Q: What does hybrid DFT (HSE06) give for LaLuNb₂O₈ (lanthanum lutetium niobium oxide) (space group P2)?
A: The calculated widest gap near the Fermi level is 4.941 eV and the calculated gap between filled and empty levels is 4.941 eV.

Task: estimate the MS-PBEl result for wolframite-type InVO₄ (space group P2/c).
Answer: calculated widest gap near the Fermi level 2.053 eV and calculated gap between filled and empty levels 2.053 eV

Task: estimate the hybrid DFT (HSE06) result for Li₇TaO₆ (lithium tantalum oxide) (space group R3).
Answer: calculated widest gap near the Fermi level 6.086 eV and calculated gap between filled and empty levels 6.086 eV

Task: estimate the hybrid DFT (HSE06) result for a neutral vacant O site (site 3 of 6) in MgZnSn₃O₈ (magnesium zinc tin oxide) (space group Cm) (26-atom supercell).
Answer: calculated widest gap near the Fermi level 2.477 eV and calculated gap between filled and empty levels 2.477 eV

Task: estimate the r²SCAN0 result for Ge replacing O in ilmenite-type ZnTiO₃ (on 1 of 24 sublattice sites) (remark: doubtful: the cells may differ in a second way, such as a distortion that only some of them made, so their differences needn't come from the stated change).
Answer: calculated widest gap near the Fermi level 2.542 eV and calculated gap between filled and empty levels 2.542 eV
In experiments on undoped ZnTiO3 (R-3), the band gap is 3.1 eV.

Q: What does RS-DDH give for K₂ZrF₆ (potassium zirconium fluoride) (space group C2/c)?
A: The calculated widest gap near the Fermi level is 10.87 eV and the calculated gap between filled and empty levels is 10.87 eV.

Task: estimate the DD-RSH-CAM result for KLiMgO2 (space group C2/m).
Answer: calculated widest gap near the Fermi level 7.363 eV and calculated gap between filled and empty levels 7.363 eV

Task: estimate the DFT-PBEsol result for a neutral Y vacancy (site 4 of 4) in Y4Al2O9 (space group P21/c) (60-atom cell).
Answer: calculated widest gap near the Fermi level 3.965 eV and calculated gap between filled and empty levels 0.000 eV